Ta2Nb5 (space group R-3m), (0001) surface, 13.3 Å film by PET-MAD-S 1.6 (machine-learned potential) → E_surf 2.92 J/m^2